Simulation summary

Interstitial H next to P at the Si position (H_{i}–P_{Si}) in quartz (silicon dioxide) (P3221) (net magnetization 0 μB (q = 0), 1 μB (q = -1)) was studied in DD-r²SCAN (remark: one charge is never the lowest (negative U); one vibration describes it poorly; such values missed their lab check), where its HR factor, q = 0, starting at the q = -1 geometry equals 88, its effective mode energy in charge state 0, one-dimensional 0/-1 configuration coordinate equals 26 meV, its effective mode energy in charge state -1, one-dimensional 0/-1 configuration coordinate equals 36 meV and its emission linewidth at 0 K for hole capture by the -1 charge state equals 0.67 eV. A vacant Ga site next to N at the O position (Va_{Ga}–N_{O}) in β-gallia (C2/m) (CN(Ga site) = 4 O at 1.84 Å on average, CN(O site) = 3 Ga at 1.87 Å on average, total moment 0 μ_B in the -2 charge state and 1 μ_B in the -3 charge state) was studied in DD-r²SCAN (remark: one charge is never the lowest (negative U); a lower electronic state was found; the pair isn't bound at some charges; one vibration describes it poorly; such values missed their lab check), where its HR factor, q = -2, starting at the q = -3 geometry equals 35, its effective mode energy in charge state -2, one-dimensional -2/-3 configuration coordinate equals 62 meV and its effective mode energy in charge state -3, one-dimensional -2/-3 configuration coordinate equals 33 meV.